First-principles data

Within DFT (r2SCAN), BiPO4 [Pmn21] is found to have a ⟨V_Bader⟩(Bi) of 17.8 Å³, a ⟨V_Bader⟩(P) of 2.8 Å³ and a ⟨V_Bader⟩(O) of 15.1 Å³.
Nb6RhGa [Pm-3] was studied in DFT (r2SCAN), where its ⟨V_Bader⟩(Nb) equals 16.3 Å³, its ⟨V_Bader⟩(Rh) equals 21.0 Å³ and its ⟨V_Bader⟩(Ga) equals 17.9 Å³.
Within DFT (r2SCAN), Sc6AgIn5 [P2/m] is found to have a ⟨V_Bader⟩(Sc) of 13.3 Å³, a ⟨V_Bader⟩(Ag) of 27.4 Å³ and a ⟨V_Bader⟩(In) of 31.3 Å³.
Ag6MgS4 [P42/nmc] was studied in DFT (r2SCAN), where its ⟨V_Bader⟩(Ag) equals 21.6 Å³, its ⟨V_Bader⟩(Mg) equals 6.1 Å³ and its ⟨V_Bader⟩(S) equals 25.4 Å³.
CuNi3Se8 [C2/m] was studied in DFT (r2SCAN), where its ⟨V_Bader⟩(Cu) equals 11.6 Å³, its ⟨V_Bader⟩(Ni) equals 10.6 Å³ and its ⟨V_Bader⟩(Se) equals 22.6 Å³.
HfTiCoNi [F-43m] was studied in DFT (r2SCAN), where its ⟨V_Bader⟩(Hf) equals 13.8 Å³, its ⟨V_Bader⟩(Ti) equals 10.5 Å³, its ⟨V_Bader⟩(Co) equals 17.3 Å³ and its ⟨V_Bader⟩(Ni) equals 17.1 Å³.
YAgAu [P4/nmm] was studied in DFT (r2SCAN), where its ⟨V_Bader⟩(Y) equals 14.9 Å³, its ⟨V_Bader⟩(Ag) equals 23.2 Å³ and its ⟨V_Bader⟩(Au) equals 25.4 Å³.
Within r²SCAN+rVV10, Sr2Bi4Sb [Fmmm] is found to have a ⟨V_Bader⟩(Sr) of 20.8 Å³, a ⟨V_Bader⟩(Bi) of 40.4 Å³ and a ⟨V_Bader⟩(Sb) of 34.4 Å³.
Within DFT (r2SCAN), MgRhGa [I4mm] is found to have a ⟨V_Bader⟩(Mg) of 5.6 Å³, a ⟨V_Bader⟩(Rh) of 23.0 Å³ and a ⟨V_Bader⟩(Ga) of 17.3 Å³.
Within DFT (r2SCAN), Fe6Ga2C [P4/mmm] is found to have a ⟨V_Bader⟩(Fe) of 11.3 Å³, a ⟨V_Bader⟩(Ga) of 13.9 Å³ and a ⟨V_Bader⟩(C) of 9.0 Å³.
Within r²SCAN+U+rVV10, UVCl6 [C2/m] is found to have a ⟨V_Bader⟩(U) of 18.9 Å³, a ⟨V_Bader⟩(V) of 11.0 Å³ and a ⟨V_Bader⟩(Cl) of 29.6 Å³.
Within r²SCAN+rVV10, CsErSe2 [R-3m] is found to have a ⟨V_Bader⟩(Cs) of 36.1 Å³, a ⟨V_Bader⟩(Er) of 15.8 Å³ and a ⟨V_Bader⟩(Se) of 36.4 Å³.
CsUV3O11 [P21/c] was studied in r²SCAN+rVV10, where its ⟨V_Bader⟩(Cs) equals 36.0 Å³, its ⟨V_Bader⟩(U) equals 14.1 Å³, its ⟨V_Bader⟩(V) equals 6.7 Å³ and its ⟨V_Bader⟩(O) equals 14.6 Å³.
Within DFT (r2SCAN), V6ZnAl5 [Immm] is found to have a ⟨V_Bader⟩(V) of 13.6 Å³, a ⟨V_Bader⟩(Zn) of 17.7 Å³ and a ⟨V_Bader⟩(Al) of 15.1 Å³.
PtIrTe6 [R-3] was studied in r²SCAN+rVV10, where its ⟨V_Bader⟩(Pt) equals 21.2 Å³, its ⟨V_Bader⟩(Ir) equals 20.4 Å³ and its ⟨V_Bader⟩(Te) equals 26.7 Å³.
Within DFT (r2SCAN), LaAuZnGe2 [I-4m2] is found to have a ⟨V_Bader⟩(La) of 22.6 Å³, a ⟨V_Bader⟩(Au) of 23.5 Å³, a ⟨V_Bader⟩(Zn) of 15.2 Å³ and a ⟨V_Bader⟩(Ge) of 20.1 Å³.
SrPtAuIn [R3m] was studied in DFT (r2SCAN), where its ⟨V_Bader⟩(Sr) equals 19.8 Å³, its ⟨V_Bader⟩(Pt) equals 28.7 Å³, its ⟨V_Bader⟩(Au) equals 28.9 Å³ and its ⟨V_Bader⟩(In) equals 21.3 Å³.
La2GeSi [Amm2] was studied in DFT (r2SCAN), where its ⟨V_Bader⟩(La) equals 25.6 Å³, its ⟨V_Bader⟩(Ge) equals 27.6 Å³ and its ⟨V_Bader⟩(Si) equals 27.1 Å³.
Y2Ir4ZnGe3 [P-4m2] was studied in DFT (r2SCAN), where its ⟨V_Bader⟩(Y) equals 15.0 Å³, its ⟨V_Bader⟩(Ir) equals 22.6 Å³, its ⟨V_Bader⟩(Zn) equals 12.5 Å³ and its ⟨V_Bader⟩(Ge) equals 14.5 Å³.
Sr2CaGe2N2 [P21/m] was studied in DFT (r2SCAN), where its ⟨V_Bader⟩(Sr) equals 19.6 Å³, its ⟨V_Bader⟩(Ca) equals 14.0 Å³, its ⟨V_Bader⟩(Ge) equals 29.3 Å³ and its ⟨V_Bader⟩(N) equals 18.8 Å³.
CaEu2V2O8 [R-3m] was studied in DFT (r2SCAN), where its ⟨V_Bader⟩(Ca) equals 12.9 Å³, its ⟨V_Bader⟩(Eu) equals 16.7 Å³, its ⟨V_Bader⟩(V) equals 7.3 Å³ and its ⟨V_Bader⟩(O) equals 14.2 Å³.
C10H14B2Cl4N2O4Pd [P-1] was studied in r²SCAN+rVV10, where its ⟨V_Bader⟩(N) equals 12.8 Å³, its ⟨V_Bader⟩(H) equals 4.1 Å³, its ⟨V_Bader⟩(Pd) equals 20.1 Å³, its ⟨V_Bader⟩(B) equals 1.9 Å³, its ⟨V_Bader⟩(C) equals 10.6 Å³ and its ⟨V_Bader⟩(O) equals 19.1 Å³.
Within DFT (r2SCAN), MgPtAs [F-43m] is found to have a ⟨V_Bader⟩(Mg) of 5.8 Å³, a ⟨V_Bader⟩(Pt) of 27.3 Å³ and a ⟨V_Bader⟩(As) of 22.5 Å³.
Within DFT (r2SCAN), CaNi2Sb2 [C2/m] is found to have a ⟨V_Bader⟩(Ca) of 14.6 Å³, a ⟨V_Bader⟩(Ni) of 15.7 Å³ and a ⟨V_Bader⟩(Sb) of 27.4 Å³.